Within PBEsol ΔSCF on r2SCAN geometries, an interstitial sodium atom (Na_i) in quartz (SiO2) [P3_221] (charge +1, atom: O with 2 Si at 1.63 to 1.64 Å and 1 Na at 2.17 Å, 2.2 Å from the defect) (remark: such values missed their lab check) is found to have a core-level O 1s binding-energy shift (relative to the perfect crystal) of 1.28 eV.
Within optB88-vdW//rev-vdW-DF2, the elementary step C2H5* + * → C2H4* + H* on Mo(110) (remark: the same calculation in rev-vdW-DF2 missed its lab check) is found to have an activation barrier from the adsorbed reactant of 0.34 eV.